Simulation summary

4H-SiC (space group P63mc), interstitial Ni, 4H polytype, charge +1, 1 unpaired electron, no free-carrier scattering, averaged over directions
functional: HSE06 (partly with r2SCAN force constants) + T-matrix and Boltzmann transport
remark: the same calculation in r2SCAN missed its lab check on dopants that give free carriers; the defect's scattering is probably a little low; leaves out scattering by the defect's spin or reorientation; rough, as its electronic state depends on the k-points
threshold defect concentration (lowering the lattice thermal conductivity at 300 K by 10%): 1.9e+18 cm⁻³
threshold defect concentration (lowering the lattice thermal conductivity at 300 K by 50%): 4.1e+19 cm⁻³

monoclinic ZrO₂, As atom occupying an O lattice site (As_O), O_3c site, defect charge +5, As relaxed to an interstitial-like position next to the vacated site, without scattering by free carriers, averaged over x, y and z
functional: HSE06 (partly with r2SCAN force constants) + T-matrix and Boltzmann transport
remark: the same calculation in r2SCAN missed its lab check on dopants that give free carriers; the defect's scattering is probably a little low; the host's anharmonic force constants fit less well than usual
threshold defect concentration (lowering the lattice thermal conductivity at 300 K by 10%): 1.7e+19 cm⁻³
threshold defect concentration (lowering the lattice thermal conductivity at 300 K by 50%): 2.8e+20 cm⁻³

ZnInGaO4 (space group R3m), Na on In's site, ordered model, neutral, averaged over directions
functional: HSE06 (partly with r2SCAN force constants) + T-matrix and Boltzmann transport
remark: the same calculation in r2SCAN missed its lab check; the real, disordered material conducts heat much less well
threshold defect concentration (lowering the lattice thermal conductivity at 300 K by 10%): 1.8e+19 cm⁻³
threshold defect concentration (lowering the lattice thermal conductivity at 300 K by 50%): 3e+20 cm⁻³

bixbyite In₂O₃, C interstitial (Cᵢ), q = +4, without phonon-carrier scattering
functional: r2SCAN + T-matrix and Boltzmann transport
remark: this method missed its lab check on dopants that give free carriers; the defect's scattering is probably a little low
threshold defect concentration (lowering the lattice thermal conductivity at 300 K by 10%): 1.4e+19 cm⁻³
threshold defect concentration (lowering the lattice thermal conductivity at 300 K by 50%): 2.5e+20 cm⁻³